Calculated properties

Calculations on AgMnS2 [Cm] with r²SCAN yield an average QTAIM charge of Ag of 0.44 e, an average QTAIM charge of Mn of 1.34 e and an average QTAIM charge of S of -0.89 e.

Calculations on YbPtSn [P-62m] with r²SCAN yield an average QTAIM charge of Yb of 1.45 e, an average QTAIM charge of Pt of -1.59 e and an average QTAIM charge of Sn of 0.13 e.

Calculations on La3AgMn4O12 [P2] with r²SCAN+U yield an average QTAIM charge of Ag of 0.69 e, an average QTAIM charge of La of 2.17 e, an average QTAIM charge of Mn of 1.91 e and an average QTAIM charge of O of -1.24 e.

With r²SCAN, we obtain for Ta3As [C2/c] an average QTAIM charge of Ta of 0.53 e and an average QTAIM charge of As of -1.58 e.

Calculations on Ga6Al [P4/nbm] with r²SCAN yield an average QTAIM charge of Ga of -0.12 e and an average QTAIM charge of Al of 0.73 e.

Calculations on La4Mg3Ni [P4/mmm] with r²SCAN yield an average QTAIM charge of La of 0.77 e, an average QTAIM charge of Mg of -0.52 e and an average QTAIM charge of Ni of -1.52 e.

Calculations on RuNa2TeO6 [R3, rhombohedral] with r²SCAN yield an average QTAIM charge of Na of 0.89 e, an average QTAIM charge of Ru of 1.88 e, an average QTAIM charge of Te of 3.29 e and an average QTAIM charge of O of -1.16 e.

With r²SCAN, we obtain for AmCu3Te3 [R-3, rhombohedral] an average QTAIM charge of Cu of 0.23 e, an average QTAIM charge of Am of 1.37 e and an average QTAIM charge of Te of -0.69 e.

With r²SCAN, we obtain for Ga2Ag4Sc3 [C2/m, monoclinic] an average QTAIM charge of Sc of 1.55 e, an average QTAIM charge of Ag of -0.92 e and an average QTAIM charge of Ga of -0.49 e.

Calculations on Ga3InPd4Y2 [P-4m2, tetragonal] with r²SCAN yield an average QTAIM charge of Y of 1.80 e, an average QTAIM charge of Pd of -1.01 e, an average QTAIM charge of In of 0.24 e and an average QTAIM charge of Ga of 0.06 e.

With r²SCAN, we obtain for PaLa6O12 [R-3, rhombohedral] an average QTAIM charge of La of 2.14 e, an average QTAIM charge of Pa of 2.91 e and an average QTAIM charge of O of -1.31 e.

Calculations on Tl4FrF5 [C2/m, monoclinic] with r²SCAN yield an average QTAIM charge of Fr of 0.90 e, an average QTAIM charge of Tl of 0.82 e and an average QTAIM charge of F of -0.84 e.

With r²SCAN, we obtain for In3Cu2Sr3 [C2/m, monoclinic] an average QTAIM charge of Sr of 1.31 e, an average QTAIM charge of Cu of -0.65 e and an average QTAIM charge of In of -0.88 e.

With r²SCAN, we obtain for ZrTa3C4 [Pm-3m] an average QTAIM charge of Zr of 1.98 e, an average QTAIM charge of Ta of 2.00 e and an average QTAIM charge of C of -2.00 e.

Calculations on MnCuCl5 [C2/c, monoclinic] with r²SCAN+U+rVV10 yield an average QTAIM charge of Cu of 1.00 e, an average QTAIM charge of Mn of 1.60 e and an average QTAIM charge of Cl of -0.52 e.

Calculations on RhNi2Sr [R-3m, rhombohedral] with r²SCAN yield an average QTAIM charge of Sr of 1.38 e, an average QTAIM charge of Ni of -0.31 e and an average QTAIM charge of Rh of -0.76 e.